Computed values

Calculations on AgEuP in P6₃/mmc with DFT-HSE06 yield a D(E) averaged from about 0.4 eV below to about 0.4 eV above EF of 0.042 states/eV per atom, an electron spin polarization in an energy window around EF of 91.26 % and a max. atomic spin moment ms of 6.957 μB.
With DFT (LDA), we obtain for ordered Ga₀.₅Al₀.₅P (112̄0) in R3̄m (5.8 Å thin film) an E_vac − E_CBM of 5.0 eV.
Calculations on Pd₂W (100) in Immm (5.5 Å thin film) with DFT (LDA) yield a calculated electronic band gap of 0.0 eV.
Calculations on BiYIr₄O₁₂ in C2/m with DFT-HSE06 (remark: doubtful: the cell isn't fully relaxed) yield a D(E) averaged from about 0.4 eV below to about 0.4 eV above EF of 0.160 states/eV per atom, an electron spin polarization in an energy window around EF of -83.59 %, a max. atomic spin moment ms of 0.742 μB and an energy relative to the composition-weighted average of Ir₂BiO₆ and Ir₂YO₆ in their P3̄1m forms of 1.478 meV/atom.
With DFT-PBEsol, we obtain for a Zn substitutional on Ga in GaIn₂Sb₃ in C2/m (1 of 4 replaced) a substitutional energy of 0.3 eV.
Calculations on In₂Zn₂O₅ (112̄0) in R3m (5.2 Å thin film) with PBEsol+D3 yield a valence band maximum below the vacuum level of 5.4 eV.
Calculations on Ga substituting for Si in TiPdSi in Pnma (1 in 16) with TM yield a calculated gap between the highest occupied and lowest unoccupied levels of 0.000 eV.
Calculations on neutral antisite W on the Cr sublattice in trirutile WCr₂O₆ (36-atom supercell) with r²SCAN-L (remark: not the ground state; doubtful: the moment doesn't fit the electron count, so bands are partly filled on this k-mesh) yield a net spin magnetization integrated over the cell of 20.29 μB and a max. atomic spin moment ms of 2.801 μB.
With DFT-HSE06, we obtain for ordered BaSe₀.₈Te₀.₂ (100) in Immm (7.0 Å thin film) an E_vac − E_CBM of 2.2 eV.
With DFT-PBEsol, we obtain for a (100) film of NiAgZn4 (about 13 Å thick ({001} on the underlying tetragonal axes)) a D(E) averaged from about 0.2 eV below to about 0.2 eV above EF of 0.312 states/eV per atom.
Calculations on Ag₂Te₃ (001) in Immm (5.0 Å thin film) with HISS (remark: doubtful: it includes the strain energy of another functional's geometry) yield a surface energy σ of 0.3 J/m^2.
With GFN1-xTB (tight binding), we obtain for GaAl3AsP2Bi in Cm a bulk modulus of 55 GPa.
With DFT-PBEsol, we obtain for a neutral H interstitial defect in Pt₆CrNb in P4/mmm (32-atom supercell, referenced to the pure elements) an E_f of 0.3 eV.
With DFT-HSE06, we obtain for a vanadium substitutional on Cr in CrPdO₄ in I4₁md (1 of 4 replaced) a D(E) averaged from about 0.4 eV below to about 0.4 eV above EF of 0.015 states/eV per atom, a net spin magnetization integrated over the cell of 7 μB and a max. atomic spin moment ms of 2.451 μB.
Calculations on an I substitutional on Cl (2-fold site) in WCl₃Br in C2/m (16.7% I substitution) with TASK yield a calculated largest gap near EF of 1.219 eV and a calculated gap between the highest occupied and lowest unoccupied levels of 0.517 eV.
With DFT-HSE06, we obtain for SnPbMgSe₃ (112̄0) in P3m1 (8.3 Å thin film) a calculated minimum direct band gap of 2.170 eV.
With DFT-PBEsol, we obtain for BaSeAsPO8 in Cm a CBM effective mass of 0.87 m_0.
Calculations on the (100) surface of Ti6CoCu in I4/mmm (6.3 Å film) with r²SCAN+rVV10 yield a D(E) averaged from about 0.2 eV below to about 0.2 eV above EF of 1.269 states/eV per atom.
With r²SCAN+D3(BJ)-ATM, we obtain for a Hf substitutional on Ti (site 1 of 2) in Ti₃NbO₈ in C2/m (1 of 12 replaced) a D(E) averaged from about 0.4 eV below to about 0.4 eV above EF of 0.474 states/eV per atom.
With DFT-PBEsol, we obtain for Co₃FeMn₂Sc₂C₂ in Fmmm an atomic volume of 11 Å3/atom.
With DFT-r2SCAN, we obtain for a (0001) film of Pt3Au2 (about 12 Å thick ({111} on the underlying cubic axes), with Ni for the outermost Pt) (remark: doubtful) a magnetization M of 0.4 μB per atom.
Calculations on InRh₂Pu₂ (100) in P4/mbm (3.7 Å thin film) with DFT-PBEsol yield a work function of 3.2 eV.
Calculations on an In substitutional on Mg (site 3 of 3) in Hf₃Mg₅ in P4/mmm (1 of 20 replaced) with PET-MAD-S 1.6 (machine-learned potential) yield a substitutional energy of -0.4 eV.
Calculations on a Se substitutional on B in AlB2-type tantalum diboride (1 of 16 replaced) with SevenNet-l3i5 (machine-learned potential) yield a substitutional energy of 4.9 eV.
Calculations on Sc₂Sr₂BaO₆ (101) in I4/mmm (8.0 Å thin film) with DFT-HSE06 yield a calculated electronic band gap of 4.1 eV.
Calculations on a Cd substitutional on Sb in SbSnPS₆ in R3 (1 of 4 replaced) with PET-OMat-S (machine-learned potential) yield a substitutional energy of -0.3 eV.
With DFT-r2SCAN, we obtain for Na substituting for Hf in HfZrN2 in P-6m2 (1 in 9) an a-axis length of 3.162 angstrom, a c-axis length of 5.459 angstrom, an average of the 6 shortest interatomic distances from the doping site of 2.365 angstrom and a relative change in volume per atom of 0.260 %.
With DFT-PBEsol, we obtain for Sn₅InO₃F₃Br₃ in P1 (intermediate pair configuration) a pair association energy (negative favors association) of -0.540 eV.
Calculations on an Au substitutional on Al in AlFe₂Mn in Fm3̄m (1 of 8 replaced) with DFT-r2SCAN (remark: not the ground state) yield an a-axis length of 5.876 angstrom, an average of the 8 shortest interatomic distances from the doping site of 2.580 angstrom and a relative change in volume per atom of 1.785 %.
With DFT-r2SCAN, we obtain for Pt substituting for Rh in HfRh2Zn in Fm-3m (1 in 16) an a-axis length of 6.237 angstrom, an average of the 8 shortest interatomic distances from the doping site of 2.723 angstrom and a relative change in volume per atom of 0.462 %.
With HSE12s, we obtain for Ti3ZnN2 in P63/mmc a D(E) averaged from about 0.4 eV below to about 0.4 eV above EF of 0.383 states/eV per atom.
With HSE03, we obtain for the (100) surface of YbAu2Si2 in I4/mmm (4.3 Å film) (remark: doubtful) a D(E) averaged from about 0.2 eV below to about 0.2 eV above EF of 0.510 states/eV per atom.